DFT results

α-cristobalite SiO2(101) at 4.9 NH2/nm², etch step (*O)3SiF + HCl(g) → (*O)2SiClF + *OH (HCl breaking the Si-O back bond), 1.63 nm² cell
functional: HSE06-D3(BJ)//r²SCAN+rVV10
remark: r2SCAN+rVV10 missed its lab check on barriers; a proton is already shared or passed in the adsorbed state; the surface is metastable, as it has a lower form
reaction barrier measured from the adsorbed initial state: 1.81 eV